Computed values

[PBEsol ΔSCF on r2SCAN geometries] zinc-blende gallium arsenide, As-site vacancy, charge +1, atom: As with 4 Ga at 2.40 to 2.49 Å, 4.0 Å from the defect (remark: such values missed their lab check; one k-point can split like atoms by about 0.3 eV): As 3d BE shift vs. pristine crystal = 0.32 eV